DFT results

PdNiSi2 [Pmc21], (010) surface, 17.5 Å film by LDA → average DOS within approximately ±0.2 eV of the Fermi level 0.407 states/eV per atom
K$_{5}$AuAs$_{2}$ [P6$_{3}$/mmc, #194] by MS2 (remark: doubtful: it includes the strain energy of another functional's geometry) → formation energy -0.44 eV per atom
ScGa$_{3}$O$_{6}$ [P$\bar{3}$m1, #164] by PBE → lattice parameter a 3.256 Å, unit-cell parameter c 12.02 Å
ordered NbAs$_{0.75}$P$_{0.25}$ [Cm, #8], C$_{P}$ center, 1 in 6 by PBEsol → ΔE$_{sub}$ 2.82 eV
MgZn$_{2}$O$_{3}$ [Imm2, #44], Al$_{Zn}$ center (site 2 of 2), under +1% of biaxial strain in the (100) plane ({110} on the underlying cubic axes), 25% Al by PBEsol → lattice parameter a 3.210 Å, cell parameter along the b axis 3.274 Å, unit-cell parameter c 13.66 Å, mean dopant-site bond length (CN = 4) 1.810 Å, ΔV$_{atom}$/V$_{atom}$ -0.088 %
ordered InAl$_{0.5}$Ga$_{0.5}$O$_{3}$ [R3, #146] by RPBE+D3 → ΔE$_{mix}$ vs. R32 InAlO$_{3}$ and R32 InGaO$_{3}$ -1.347 meV atom⁻¹
ScNbC$_{2}$(10$\bar{1}$0) slab [R$\bar{3}$m, #166], 3.7 Å film by PBE → conduction band minimum below the vacuum level 3.36 eV
BiSbSeTe2 [C2/m], sheet, 3 layers by PBE+D3(BJ) → cleaving energy 0.42 J/m²
Ge3Si5 [Pm], Al substituting for Si (site 5 of 5), 1 in 20 by PBE → ΔE$_{sub}$ 0.57 eV
lithium indium telluride [P4/mmm, #123], Va$_{Te}$ (q = 0) center (next to 2 In and 4 Li), 32-atom cell by r²SCAN+D3(BJ)+SOC (remark: doubtful) → average DOS within approximately ±0.4 eV of the Fermi level 0.299 states/eV per atom
ordered PtS$_{0.5}$Se$_{1.5}$ [P3m1, #156], Va$_{Se}$ (q = 0) center (site 2 of 3), 24-atom cell, from the pure elements by PBE+D3(BJ) → ΔE$_{f}$ 2.00 eV
2H-aluminium phosphide(11$\bar{2}$0) slab, 3.9 Å film by PBE0@PBE → calculated smallest valence-to-conduction band gap at the same k-point 3.880 eV [observed: bulk AlP (phase not stated): smallest direct gap 3.62 eV (77 K)]